DFT results

Crystal; Symmetry; Case; Method; Surface energy per unit area [J m-2]
Pt3 Sr2 Zn6; P6̄2m, hexagonal; (101̄0) facet, t_film = 13.3 Å; r2SCAN meta-GGA; 1.0
Ag2 Ge1 Hg1 Se4; I4̄2m, tetragonal; (100) facet, t_film = 5.9 Å; r2SCAN+D3(BJ); 0.5